Calculated properties

[PBEsol] AlGa2In3N6 in Cm, monoclinic: electron band mass = 0.07 m_e